Simulation summary

At the HSE06 level, a (11-20) thin film of FePt2Au (t ≈ 8 Å, outermost Au atoms replaced with Li) shows a workfunction of 4.20 eV.
At the PBEsol level, a neutral Ta vacancy (V_Ta) in orthorhombic TaSi3C4 in Amm2 (supercell size: 32 atoms) shows a DOS within ~0.4 eV of E_F of 0.100 states/eV per atom.